[DFT-r2SCAN] W2B (space group I4/mcm), (001) surface: surface energy = 3.18 J/m2
[HSEsol] calcium scandate (space group Cmcm, orthorhombic): formation energy = -3.62 eV/atom